DFT results

Q: What does r2SCAN+rVV10 give for the reaction Cl* + HfCp(NMe2)3 → NMe2* + Hf(C5H5)Cl(NMe2)2 (HfCp(NMe2)3 = (cyclopentadienyl)tris(dimethylamido)hafnium) on Cl-terminated α-cristobalite SiO$_{2}$(101) (4.9 Cl/nm²) (1.63 nm² cell) (remark: not checked against measurements)?
A: The E(adsorbed products) − E(separated reactants) is -1.53 eV, the overall reaction energy, separated reactants to separated products is -1.10 eV and the product desorption energy is 0.44 eV.

Task: estimate the r2SCAN+rVV10 result for the reaction Ru(tmm)(CO)3 → Ru(tmm)(CO)3* (between the inhibitors; Ru(tmm)(CO)3 = tricarbonyl(trimethylenemethane)ruthenium) at a full inhibitor layer of FC6H4NH2 (bound by FC6H4NH2 → C6H5NF* + ½ H2; 2.5 per nm²), less one molecule per cell, on clean Ru(0001) surface (1.57 nm² cell) (remark: not checked against measurements).
Answer: E(adsorbed products) − E(separated reactants) -1.84 eV

Task: estimate the rev-vdW-DF2//r2SCAN+rVV10 result for the reaction Mo(CO)6 → Mo(CO)5* + CO* at a full inhibitor layer of butanethiol (bound by BuSH → C4H9S* + ½ H2; 5.6 per nm²), less one molecule per cell, on bare TiN(100) (1.78 nm² cell) (remark: not checked against measurements; other bonds change too; the reference layer relaxed to a lower form).
Answer: E(adsorbed products) − E(separated reactants) 1.38 eV

Task: estimate the optB88-vdW//r2SCAN+rVV10 result for the reaction HfCl4 → HfCl3* + Cl* at a full inhibitor layer of benzotriazole (bound by benzotriazole + OH* → C6H4N3* + H2O; 4.2 per nm²), less one molecule per cell, on a-HfO$_{2}$ (6.7 OH/nm²) (1.19 nm² cell) (remark: not checked against measurements; one patch of a glass that a learned potential made; other bonds change too).
Answer: E(adsorbed products) − E(separated reactants) -1.26 eV

Q: What does r2SCAN+rVV10 give for the reaction SiH3(NiPr2) → SiH2(NiPr2)* + H* (SiH3(NiPr2) = (diisopropylamino)silane) at a full inhibitor layer of aniline (bound by aniline → C6H6N* + ½ H2; 2.7 per nm²) on clean W(110) surface (1.48 nm² cell) (remark: not checked against measurements)?
A: The E(adsorbed products) − E(separated reactants) is -1.90 eV.

Q: What does r2SCAN+rVV10 give for the reaction [C4H9S]* + Ru(EtCp)2 → EtCp* + [C4H9S]Ru(EtCp) (Ru(EtCp)2 = bis(ethylcyclopentadienyl)ruthenium) at a full inhibitor layer of butanethiol (bound by BuSH → C4H9S* + ½ H2; 5.0 per nm²) on (110)-oriented Mo with a (2×1) superstructure of O in threefold hollows (one O per two surface Mo atoms) (1.82 nm² cell) (remark: not checked against measurements; a product has no bond to the surface, and might desorb)?
A: The overall reaction energy, separated reactants to separated products is 3.56 eV.

Task: estimate the RPBE//r2SCAN+rVV10 result for the reaction SiMe2Cl2 → SiMe2Cl* + Cl* (SiMe2Cl2 = dichlorodimethylsilane) on clean Cu(111) surface (0.88 nm² cell) (remark: not checked against measurements).
Answer: E(adsorbed products) − E(separated reactants) 0.73 eV

Q: What does r2SCAN+rVV10 give for the reaction MoCl5 → MoCl4* + Cl* at a full inhibitor layer of bis(dimethylamino)dimethylsilane (bound by SiMe2(NMe2)2 → SiC4H12N* + C2H6N*; 1.3 per nm²) on clean C54-TiSi$_{2}$(001) (1.57 nm² cell) (remark: not checked against measurements; other bonds change too; the inhibitors move aside, over an unknown barrier; the slab has a lower form)?
A: The E(adsorbed products) − E(separated reactants) is -5.78 eV.

Q: What does HSE06-D3(BJ)//r2SCAN+rVV10 give for the reaction Cl* + Hf(NEtMe)4 → NEtMe* + HfCl(NEtMe)3 (Hf(NEtMe)4 = tetrakis(ethylmethylamido)hafnium) on Si(100)-(2×1), with one Cl on each dimer atom (1.18 nm² cell) (remark: not checked against measurements)?
A: The overall reaction energy, separated reactants to separated products is -0.78 eV and the energy of the separated products relative to the separated reactants, with surface annealing is -0.90 eV.

Task: estimate the rev-vdW-DF2//r2SCAN+rVV10 result for the reaction HfCp(NMe2)3 → C11H22HfN3* + H* (by C-H scission; HfCp(NMe2)3 = (cyclopentadienyl)tris(dimethylamido)hafnium) on clean Pt(111) surface (1.07 nm² cell) (remark: not checked against measurements; its electronic state is in doubt).
Answer: reaction energy from the separated reactants to the adsorbed products, with the surface annealed -2.83 eV

Task: estimate the r2SCAN+rVV10 result for the reaction [C5H7O2]* + Zr(NMe2)4 → NMe2* + [C5H7O2]Zr(NMe2)3* (Zr(NMe2)4 = tetrakis(dimethylamido)zirconium) at a full inhibitor layer of acetylacetone (enol) (bound by Hacac + OH* → C5H7O2* + H2O; 3.0 per nm²) on monoclinic ZrO$_{2}$(-111), hydroxylated (4.5 bridging OH per nm²) (1.33 nm² cell) (remark: not checked against measurements; other bonds change too).
Answer: E(adsorbed products) − E(separated reactants) 1.59 eV

Task: estimate the optB88-vdW//r2SCAN+rVV10 result for the reaction Ru(tmm)(CO)3 → Ru(tmm)(CO)2* + CO (Ru(tmm)(CO)3 = tricarbonyl(trimethylenemethane)ruthenium) at a full inhibitor layer of butanethiol (bound by BuSH + OH* → C4H9S* + H2O; 4.1 per nm²) on amorphous MoO3 with 4.1 OH per nm² (a model of molybdenum's native oxide) (1.46 nm² cell) (remark: not checked against measurements; one patch of a glass that a learned potential made).
Answer: E(adsorbed products) − E(separated reactants) 0.86 eV

Task: estimate the r2SCAN+rVV10 result for the reaction HfCp(NMe2)3 → Hf(C5H5)(NMe2)2* + NMe2* (HfCp(NMe2)3 = (cyclopentadienyl)tris(dimethylamido)hafnium) on pristine (100) surface of TiC (1.21 nm² cell) (remark: not checked against measurements).
Answer: E(adsorbed products) − E(separated reactants) -2.02 eV

Task: estimate the optB88-vdW//r2SCAN+rVV10 result for the reaction aniline → C6H6N* + H* (by C-H scission) on CoSi$_{2}$(111) (bare, Si-Co-Si termination) (1.10 nm² cell) (remark: not checked against measurements).
Answer: reaction energy from the separated reactants to the adsorbed products, with the surface annealed -0.65 eV

Q: What does rev-vdW-DF2//r2SCAN+rVV10 give for the reaction Mo(C6H6)* + H2 → MoH(C6H6·H)* on amorphous WO3 with 4.1 OH per nm² (a model of tungsten's native oxide), carrying the product of Mo(C6H6)2 → Mo(C6H6)* + C6H6 (1.46 nm² cell) (remark: not checked against measurements; one patch of a glass that a learned potential made; the path runs on past a lower product; the precursor's own reaction is doubtful; the reference surface relaxed to a lower form; the surface rearranged as it relaxed)?
A: The E(adsorbed products) − E(separated reactants) is 0.86 eV.

Q: What does HSE06-D3(BJ)//r2SCAN+rVV10 give for the reaction MoF6 → MoF5* + F* on hydroxylated wurtzite ZnO(0001), with 5.6 bridging OH per nm² (1.08 nm² cell) (remark: not checked against measurements; other bonds change too; the polar slab has an unscreened field)?
A: The E(adsorbed products) − E(separated reactants) is -3.72 eV.

Task: estimate the optB88-vdW//r2SCAN+rVV10 result for the reaction Ru(chd)(CO)3 → Ru(chd)(CO)2* + CO (Ru(chd)(CO)3 = tricarbonyl(1,3-cyclohexadiene)ruthenium) on amorphous-like RuO$_{2}$ layer on Ru(0001) with 3.8 surface OH per nm² (modelling Ru's native oxide) (1.57 nm² cell) (remark: not checked against measurements; its electronic state is in doubt; one patch of a glass that a learned potential made; other bonds change too).
Answer: E(adsorbed products) − E(separated reactants) -0.31 eV, overall reaction energy, separated reactants to separated products -0.15 eV and product desorption energy 0.16 eV

Task: estimate the r2SCAN+rVV10 result for the reaction RuEt(CO)2* + H2 → RuH(CO)2* + C2H6 on amorphous Al2O3 with 7.2 OH per nm², carrying the product of O-H* + RuCpEt(CO)2 → O-RuEt(CO)2* + CpH (1.11 nm² cell) (remark: not checked against measurements; one patch of a glass that a learned potential made; the precursor's own reaction is doubtful; the slab has a lower form).
Answer: E(adsorbed products) − E(separated reactants) -0.61 eV, overall reaction energy, separated reactants to separated products -0.52 eV and product desorption energy 0.10 eV

Q: What does rev-vdW-DF2//r2SCAN+rVV10 give for the reaction RuCp2 → Ru(C5H5)* + C5H5* (RuCp2 = bis(cyclopentadienyl)ruthenium) on Si0.5Ge0.5(100)-(2×1), with one H on each dimer atom (1.22 nm² cell) (remark: not checked against measurements; one random arrangement of the alloy; other bonds change too)?
A: The reaction energy from the separated reactants to the adsorbed products, with the surface annealed is 1.40 eV.

Task: estimate the r2SCAN+rVV10 result for the reaction Mo(NtBu)2(NMe2)2 → Mo(NtBu)(NMe2)2* + NtBu* (Mo(NtBu)2(NMe2)2 = bis(tert-butylimido)bis(dimethylamido)molybdenum) on clean Co(0001) surface (1.47 nm² cell) (remark: not checked against measurements).
Answer: reaction energy from the separated reactants to the adsorbed products, with the surface annealed -3.91 eV

Task: estimate the optB88-vdW//r2SCAN+rVV10 result for the reaction C6H11* + H2O → C6H12O + H* at a full inhibitor layer of 3-hexyne (bound by hexyne + H* → C6H11*; 2.8 per nm²) on w-CoO(0001) with a bridging OH density of 5.7 × 10¹⁴ cm⁻² (Co native oxide model) (1.40 nm² cell) (remark: r2SCAN+rVV10 missed its lab check on layers' densities and losses; this method nearly closes the oxide's gap).
Answer: E(adsorbed products) − E(separated reactants) -0.15 eV, overall reaction energy, separated reactants to separated products 1.15 eV and product desorption energy 1.30 eV

Task: estimate the rev-vdW-DF2//r2SCAN+rVV10 result for the reaction Mo(C6H6)(C6H5)* + H2 → Mo(C6H5)(H2)* + C6H6 (with the co-reactant's H-H bond parted) on Cu2O(100) with 5.6 bridging OH per nm² (a model of copper's native oxide), carrying the product of Mo(C6H6)2 → C12H11Mo* + H* (by C-H scission) (1.43 nm² cell) (remark: not checked against measurements; the precursor's own reaction is doubtful).
Answer: overall reaction energy, separated reactants to separated products 1.41 eV

Task: estimate the optB88-vdW//r2SCAN+rVV10 result for the reaction Mo(C6H6)* + H2 → Mo(H2)* + C6H6 (with the co-reactant's H-H bond parted) on AlN(0001), with NH2 on three in four of the top Al atoms and NH3 on the rest, carrying the product of Mo(C6H6)2 → Mo(C6H6)* + C6H6 (1.00 nm² cell) (remark: not checked against measurements; its electronic state is in doubt; the polar slab has an unscreened field; the precursor's own reaction is doubtful).
Answer: overall reaction energy, separated reactants to separated products 1.97 eV

Task: estimate the r2SCAN+rVV10 result for the reaction Hf(NMe2)4 → C8H23HfN4* + H* (by C-H scission, on the surface's metal atoms; Hf(NMe2)4 = tetrakis(dimethylamido)hafnium) at a full inhibitor layer of ethanol (bound by EtOH → C2H5O* + ½ H2; 7.8 per nm²), less one molecule per cell, on pristine cubic TaN(100), distorted (1.54 nm² cell) (remark: not checked against measurements; a product has no bond to the surface, and might desorb; its electronic state is in doubt; the ideal slab's distortion is peculiar to this cell).
Answer: E(adsorbed products) − E(separated reactants) 0.54 eV